Crystal & Symmetry & Case & Theory & Remark & Result \\
\hline
amorphous HfO$_{2}$ with 6.7 OH/nm² & - & GeH4 adsorbed, A = 1.19 nm², P = 10 Pa & transition-state theory on ωB97M-V//r2SCAN+rVV10 & not checked against measurements; one patch of a glass that a learned potential made & log10(equilibrium coverage) of the molecularly adsorbed species at 250 °C, as a fraction of sites and with reactions neglected -6.2 \\
Mo2OsB2 & Pnnm & r2SCAN structure, axes c < a < b & LAK & - & ρλ along the a axis at constant λ 16.7 ×10⁻¹⁶ Ω m²; product of bulk resistivity and electron mean free path for current along b, with constant mean free path 12.2 ×10⁻¹⁶ Ω m²; product of bulk resistivity and electron mean free path for current along c, with constant mean free path 9.46 ×10⁻¹⁶ Ω m²; product of bulk resistivity and electron mean free path ρ$_{0λ}$ (constant λ, conductivity averaged over directions) 12.1 ×10⁻¹⁶ Ω m² \\
tetragonal P4mm PbTiO$_{3}$(001) ferroelectric capacitor with V(001) electrodes under short-circuit boundary conditions & - & film: 17 cation layers, termination: PbO, electrodes: V (bcc) strained to the film, model: abrupt single-domain & LDA on r2SCAN+rVV10 geometries & not checked against measurements; the electrode is strained by up to 7.9%; carriers spilled into the film in r2SCAN+rVV10, so barriers and fields reflect a pinned band edge, not the interface & internal electric field along the film normal (positive along the polarization) 0.1 MV/cm \\
(Sc, H) co-doped rutile TiO$_{2}$ (1 Ti-site Sc and 1 interstitial H in 16 f.u.) & - & energetically most favorable arrangement found, stress-free (P1), referred to the ideal rutile cell with a ≤ b & DFT (LDA) & the same calculation in r2SCAN+rVV10 missed its lab check; the rutile cell can't hold a distortion that may lower it; functionals disagree on how polar it is; the cell is polar, so this may be a frozen ferroelectric's response; undoped rutile TiO2 comes out much too soft & a-axis soft-mode frequency 127 cm^-1; soft-mode frequency ω$_{s}$ in the b direction 127 cm^-1; soft phonon frequency for polarization along c 69 cm^-1; Δε$_{soft}$/ε$_{ion}$ along a 0.11; soft-mode fraction of the ionic dielectric constant along b 0.30; c-axis soft-mode contribution normalized to the c-axis ionic dielectric constant 0.21 \\
[Cu(NO$_{2}$)(H$_{2}$O)$_{5}$]+ in aqueous media & - & octahedral, doublet, ligand bound by 1 N; ligand, in any protonation state: nitrite & B3LYP-D4/C-PCM with no outer waters & - & r(Cu–N_lig) 2.030 angstrom; shortest Cu–O(water) distance 2.036 angstrom; maximum Cu–O(water) bond length 2.323 angstrom \\
wurtzite GaN & - & Pb-for-Ga substitution (Pb$_{\mathrm{Ga}}$), net charge +1 per defect, number density 1 x 10^20/cm^3, scattering by free charge carriers excluded & r2SCAN + T-matrix and Boltzmann transport & this method missed its lab check on dopants that give free carriers & mode-averaged phonon scattering rate at 1 THz due solely to defect-induced mass disorder 0.21 ns⁻¹; mode-averaged phonon scattering rate at 1.5 THz due solely to defect-induced mass disorder 1.3 ns⁻¹; mode-averaged phonon scattering rate at 2 THz due solely to defect-induced mass disorder 6.5 ns⁻¹; mode-averaged phonon scattering rate at 3 THz due solely to defect-induced mass disorder 140 ns⁻¹; mode-averaged phonon scattering rate at 4 THz due solely to defect-induced mass disorder 70 ns⁻¹; mode-averaged phonon scattering rate at 6 THz due solely to defect-induced mass disorder 34 ns⁻¹ \\
HfO(OH)⁻ + OH channel of dissociative attachment to HfO(OH)$_{2}$ in the gas phase & - & - & B2GP-PLYP-D3(BJ)//ωB97X-D3(BJ) & not checked against measurements & thermochemical onset at 0 K 3.61 eV \\
gas-phase reaction GeMe3(SMe) → GeMe3 + SMe & - & - & ωB97M-V//PBE0-D3(BJ) & not checked against measurements & bond-breaking enthalpy at 298 K 325.9 kJ mol⁻¹; G(products) − G(reactants) at 298 K and 1 bar 277 kJ mol⁻¹; G(products) − G(reactants) at 500 K and 1 bar 243 kJ mol⁻¹; G(products) − G(reactants) at 700 K and 1 bar 209 kJ mol⁻¹ \\
reaction [Mg(H$_{2}$O)$_{6}$]²⁺ + C$_{5}$H$_{7}$O$_{2}$⁻ ⇌ [Mg(C$_{5}$H$_{7}$O$_{2}$)(H$_{2}$O)$_{4}$]⁺ + 2 H$_{2}$O in aqueous solution & - & ligand, in any protonation state: acetylacetonate & PBE0-D3(BJ)/SMD//B3LYP-D4 with 12 explicit outer waters & the same calculation in ωB97M-V/SMD missed its lab check; the method's mean absolute error on like measurements is 2.2 log units & binding constant expressed as log10 K at 25 °C 9.5 \\
InGaZnO$_{4}$ (amorphous, quench rate = 3 K/ps) & - & H atom (of a hydroxyl; nearest O at 0.988 and 1.77 Å; its O has Zn at 1.97 Å (which has 4 O), Zn at 2.05 Å (4 O), In at 2.23 Å (6 O)) at interstitial H (charge +1; as a hydroxyl; nearest metals In at 2.3 Å, Zn at 2.4 Å, Zn at 2.4 Å, Ga at 2.7 Å and In at 2.8 Å) & DFT (r2SCAN) & such values missed their lab check, which had only other elements; a learned potential made the glass; includes a lasting rearrangement of the glass & nuclear quadrupole coupling constant C_Q of ²H 0.224 MHz; quadrupolar asymmetry parameter η$_{Q}$ 0.02 \\
monoclinic ordered Hf$_{0.5}$Zr$_{0.5}$O$_{2}$ & Pc & vacancy on the Zr sublattice (V$_{\mathrm{Zr}}$), net spin moment: 1 μB for charge -1, 0 μB for charge -2 & DFT (r2SCAN) & from an extrapolated curve; such values missed their lab check & reorganization energy in charge state -1, from the optimized geometry of charge state -2 1.04 eV; Huang–Rhys factor S for relaxation in charge state -1 from the geometry of charge state -2 25 \\
an extra Ba atom in hydrogenated amorphous silicon carbonitride (SiCN:H) with 39% H & - & Fermi level at mid-gap & r2SCAN+rVV10 on r2SCAN geometries & not checked against measurements; the glass is a bond-switching model; no lower charge was tried & equilibrium charge state 0.00 e \\
atomic Cl adsorbed on bare Ti(0001) & - & coverage 0.84 per nm² & r2SCAN+rVV10 & this method missed its lab check; the slab's magnetism is unchecked; the slab's magnetism is probably much exaggerated & E$_{slab}$+ads − E$_{slab}$ − E$_{ads}$,free -5.21 eV; E(adsorbate/surface) − E(surface) − ½E(Cl$_{2}$) -3.90 eV \\
methylated amorphous SiO$_{2}$ with 2.8 Si-CH$_{3}$/nm² and 1.4 OH/nm² (model of SiOCH) & - & reaction O-H* + SiH2I2 → O-SiH2I* + HI at a full inhibitor layer of (dimethylamino)trimethylsilane (bound by SiMe3(NMe2) + H* → SiC3H9* + C2H7N; 0.7 per nm²), A = 1.45 nm², P = 10 Pa & transition-state theory on r2SCAN+rVV10 & not checked against measurements; one patch of a glass that a learned potential made; the slab may have a lower form; with estimated vibrations & activation energy for reaction out of the adsorbed state from the Arrhenius equation at 400 °C 1.29 eV; log10 of the prefactor of the reaction from the adsorbed state in s⁻¹ at 400 °C 12.1; log10[k(400 °C)/s⁻¹] for the adsorbed precursor state reacting 2.4; log10 of the backward rate constant (s⁻¹) at 400 °C 4.1; log10 of the reaction probability per impingement at T = 400 °C -11.8 \\
free pair of neutral iodine and bismuth atoms & - & spin-polarized (unrestricted), lowest state found & scalar-relativistic r2SCAN & - & ⟨S**2⟩ at r = 0.9 Å 2.02; ⟨S**2⟩ at r = 1 Å 2.02; ⟨S**2⟩ at r = 1.1 Å 2.02; ⟨S**2⟩ at r = 1.2 Å 2.02; ⟨S**2⟩ at r = 1.3 Å 2.01; ⟨S**2⟩ at r = 1.4 Å 2.01 \\
ZrB2 & P6/mmm & Co migration by the vacancy mechanism, on Zr's site, paired with a vacancy of Zr & DFT (r2SCAN) & not checked against measurements; an upper bound; a lower path may be missing; activation energies built on it missed their lab check & in-plane migration barrier, (001) plane 4.38 eV; highest transition-state energy among the impurity hops, referenced to the ground-state impurity–vacancy complex 1.32 eV \\